When the (10-10) facet of BRh3Sn2 (space group No. 191) is calculated with GGA-PBEsol, the surface energy σ is 1.53 J m-2. When the (101) surface of ZnAu2SnS4 (space group I-4) is calculated with r2SCAN+rVV10 (remark: perhaps lowered by a distortion), the surface energy σ is 0.29 J m-2. We ran r²SCAN on the (201) facet of LaMnSi (space group No. 62) and found that its surface energy σ is 1.15 J m-2. When the (02-21) facet of AlI12LiZr6 (space group No. 148) is calculated with r2SCAN+rVV10, the surface energy σ is 0.33 J m-2.